Simulation summary

BiSi₃ (Im-3m), under biaxial strain of -1% in the (001) plane by SevenNet-0 (machine-learned potential) → E(ε) − E(0) 2.504 meV/atom, average in-plane stress (tensile positive) -1.960 GPa
Cu4In3GaO8 (P-3m1), +0.75% biaxial strain in the (0001) plane by DFT (PBEsol) → computed smallest valence-to-conduction band gap at the same k-point 0.756 eV
Fe3Si (Pm-3n) by DFT (PBEsol) → net magnetization 1.6 Bohr magnetons per atom [experimental value: Fe3Si (D0_3, Fm-3m): saturation moment per atom 1.15 μB (polycrystal, 300 K, MPMS magnetometry)]
VMoTe₄ (P-6m2), lattice parameters set to WMoTe₄ values by rev-vdW-DF2 → computed band-gap energy 0.0 eV